Computed values

| Formula | Space group | System | Theory | Remark | Result |
|---|---|---|---|---|---|
| amorphous InGaZnO_x (In/Ga/Zn molar ratio 3/2/1) | - | O atom (of a hydroxyl; neighbours Ga at 1.92 Å (which has 5 O), In at 2.21 Å (6 O); H at 0.968 Å; 0.97 Å from the defect) at interstitial H (charge -1; as a hydroxyl; nearest metals Ga at 2.4 Å, In at 2.8 Å, Zn at 2.9 Å, Zn at 3.0 Å and Ga at 3.6 Å) | HSE06 on r2SCAN geometries | such values missed their lab check; a learned potential made the glass; it may ionize in a larger cell; metals trap two of the electrons, and in HSE06 such forms are almost never as stable as charge +1; includes a lasting rearrangement of the glass; the sign means little, as η is near 1 | ¹⁷O QCC (C_Q) 7.15 MHz; η_Q 0.84 |
| amorphous InGaO_x (In/Ga = 3/1) | - | hydroxyl's O at interstitial H (charge -1; with two electrons trapped on metals) | DFT (r2SCAN) | such values missed their lab check; a learned potential made the glass; most sites may ionize in a larger cell; some sites aren't minima in HSE06; some sites include a lasting rearrangement of the glass; most sites are probably less stable than at charge +1 | ¹⁷O NMR quadrupolar coupling magnitude abs(C_Q), averaged over 32 sites 5.37 MHz; ¹⁷O NMR quadrupolar coupling magnitude abs(C_Q), lowest of 32 sites 1.35 MHz; largest absolute ¹⁷O NQCC (C_Q) of 32 oxygen sites 7.34 MHz; SD (1σ) of abs(C_Q) for ¹⁷O over 32 sites 1.29 MHz; ¹⁷O NQCC magnitude abs(C_Q), averaged over the 13 sites where it is bonded to 2 In 5.95 MHz; mean magnitude of the ¹⁷O quadrupolar coupling constant C_Q over the 5 sites coordinated by 2 In and 1 Ga 5.79 MHz |
| silicon nitride wet-etch step in which water, aided by H3PO4, cleaves the Si-N bond of the model cluster Si(OH)3-NHSi(NH2)3 in aqueous solution | - | 1 M etchant, 3 more waters treated explicitly, associative channel | PBE0-D3(BJ)/SMD//B3LYP-D4 | this method missed its lab check; the change with temperature is unreliable; ωB97M-V's Si-N barriers are far below those from measured etch rates | log10 of the Eyring rate constant per bond (s⁻¹) at 80 °C and 1 M etchant 2.7; log10 of the Eyring rate constant per bond (s⁻¹) at 160 °C and 1 M etchant 4.6 |
| dissociation of adsorbed PF into adsorbed F and P on Si-terminated Mo5Si3(110) | - | - | harmonic transition-state theory on rev-vdW-DF2 | this method missed its lab check on barriers | log10 of the rate constant of the forward reaction in s⁻¹ at 200 °C 10.5; log10 of the rate constant of the forward reaction in s⁻¹ at 300 °C 10.8; log10 of the rate constant of the forward reaction in s⁻¹ at 400 °C 11.0; log10(k_rev/s⁻¹) at 300 °C, per site at unit coverages 1.7 |
| am-Ga2O3 | - | Ga atom (neighbours O at 1.81, 1.85, 1.91 and 1.92 Å; nearest metal Ga at 2.91 Å; 3.85 Å from the defect) at an O vacancy (charge +2; the missing O was bonded to 3 Ga; nearest metals Ga at 1.9 Å, Ga at 2.4 Å, Ga at 2.7 Å, Ga at 3.0 Å and Ga at 3.2 Å) | DFT (r2SCAN) | such values missed their lab check; a learned potential made the glass | quadrupole interaction constant C_Q of the ⁷¹Ga nucleus 26.6 MHz; η_Q 0.57 |
| amorphous Si3N4 with 4.3 NH2 and 4.3 NH per nm² | - | band of the antisymmetric N-H stretch of NH2 bonded to Si (the higher in wavenumber of 2 such; one mode per cell) at the reacting site before the step N-H* + SiMe3(NMe2) → N-SiMe3* + HNMe2, 1.2 nm² cell | r2SCAN+rVV10 | such values missed their lab check in r2SCAN+rVV10; one small patch, and a learned potential made the glass | harmonic vibrational frequency 3603 1/cm; Morse-estimated fundamental ν_01 3444 1/cm; harmonic frequency with H replaced by D 2656 1/cm |
| the reaction Rh(CH2CHCH2)3* → Rh(CH2CHCH2)2* + CH2CHCH2* on Rh(111) precovered with 3.2 CH2CHCH2 per nm² | - | 1.57 nm² cell | harmonic transition-state theory on rev-vdW-DF2 | this method missed its lab check on clean surfaces' barriers; only an estimate, as no saddle converged; may be too fast, as any rise to the separated fragments isn't counted | log10 of the rate constant of the forward reaction in s⁻¹ at 200 °C 3.3; log10 of the rate constant of the forward reaction in s⁻¹ at 300 °C 4.8; log10 of the rate constant of the forward reaction in s⁻¹ at 400 °C 6.0; log₁₀ of the reaction probability per gas-surface collision at 300 °C, without blocking by the layer -9.1 |
| amorphous GaZnO_x (Ga/Zn = 1/5) | - | Zn atom (bonded to 3 O and 1 H; to 4 O without the defect; 1.74 Å from the defect) at an O vacancy holding one H (charge -1; as H on metal; the missing O was bonded to 1 Ga and 3 Zn; nearest metals Ga at 1.6 Å, Zn at 1.7 Å, Zn at 2.1 Å, Zn at 2.2 Å and Zn at 3.0 Å) | HSE06 on r2SCAN geometries | such values missed their lab check; a learned potential made the glass; it may ionize in a larger cell; metals trap two of the electrons, and in HSE06 such forms are almost never as stable as charge +1 | QCC C_Q for Zn-67 32.5 MHz |
| amorphous InGaZnO_x (In/Ga/Zn molar ratio 1/2/1) | - | Ga atom (with a share of the trapped electrons; neighbours O at 1.85, 1.95 and 1.95 Å; nearest metal Ga at 2.46 Å; 6.24 Å from the defect) at interstitial H (charge -1; as a hydroxyl; nearest metals In at 2.7 Å, In at 2.9 Å, Ga at 3.1 Å, Ga at 3.2 Å and In at 3.2 Å) | DFT (r2SCAN) | a learned potential made the glass; metals trap two of the electrons, and in HSE06 such forms are almost never as stable as charge +1; includes a lasting rearrangement of the glass | change in s-orbital occupation in the atomic sphere relative to the same atom in the defect-free structure 0.10 |
| an antiparallel bilayer of GaSe-type AlSe on HfSe2 in AbC AccA stacking | - | sites lettered from the bottom, anions in capitals, strained to a common lattice | r2SCAN+rVV10 | not checked against measurements | valence band edge E_v at the zone centre relative to the vacuum above the top surface -5.829 eV; layer-resolved VBM weight (layer 1, numbered bottom to top) 100 %; layer-resolved VBM weight (layer 2, numbered bottom to top) 0.00 %; CBM energy at the M point referenced to the top-surface vacuum level -4.916 eV; layer 1 character of the conduction-band minimum (bottom layer = 1) 99 %; layer 2 character of the conduction-band minimum (bottom layer = 1) 1 % |
| Mg-doped layered hexagonal BeO (16.7% of cation sites, layers held flat) | - | fully relaxed Be40Mg8O48 supercell, one special quasi-random structure | HSE06 on r2SCAN+rVV10 geometries | not checked against measurements | energy above the wurtzite phase 237.1 meV per formula unit |
| HfZrO4 | Pc | Au_Hf center, net magnetization 1 μB (q = 0), 0 μB (q = -1) | DD-r2SCAN | such values missed their lab check | vertical optical emission energy, conduction band to defect, charge 0 before capture 3.30 eV; vertical absorption energy for exciting an electron from the defect at charge -1 to the conduction band 5.64 eV |
| cubic TiN(221) slab | Fm-3m | unreconstructed, vicinal to Ti-terminated (111), lowest-energy step-edge termination (PBEsol, midway chemical potentials), least-coordinated atom Ti with 3 neighbours, 0.67 excess N atoms per period relative to bulk and terraces | r2SCAN+rVV10 on rescaled PBEsol geometries | not checked against measurements; run without spin, though a magnetic state lies lower | γ_surf (chemical potentials midway between the pure elements' limits) 3.78 J/m² |
| hexagonal Ti5Si3 | P63/mcm | Cd_Si center | DFT (r2SCAN) | not checked against measurements | solution energy of Cd relative to bulk Cd and bulk Si 3.00 eV |
| Sr+Hf co-substituted AlN in the zinc blende structure (cation site fractions: Sr 4.17%, Hf 4.17%) | - | fully relaxed Al44Sr2Hf2N48 supercell, one special quasi-random structure | DFT (LDA) | not checked against measurements | a-axis lattice parameter 4.409 Å |
| NH2-terminated α-cristobalite SiO2(101) (4.9 NH2/nm²) | - | band of the rock of NH2 bonded to Hf and Si (one mode per cell) at the reacting site after the step N-H* + Hf(NEtMe)4 → N-Hf(NEtMe)3* + HNEtMe, cell area 1.6 nm² | r2SCAN+rVV10 | one of several forms of this termination; the product may have lower forms; less sure, as it couples to atoms that were held | relative contribution of the named vibration to the band 40 % |